DFT results

With hybrid DFT (HSE06), we obtain for Rh on Hf's site in monoclinic HfO2 [P21/c] (net spin 0 μB at charge -3 and 1 μB at charge -4, in a metastable form at charge -3) (remark: a lower electronic state was found; one charge is never the lowest (negative U); the host also self-traps holes; such values missed their lab check) a luminescence band width at 0 K for capture of a hole by the defect with charge -4 of 0.49 eV.